Computed values

crystal, space group, theory, N(E) within ~0.4 eV of E_F [states/eV per atom], spin polarization near the Fermi level [%], highest spin moment of any atom [Bohr magnetons]
WVS₄, #187, PBEsol, 0.306, -18.01, 0.589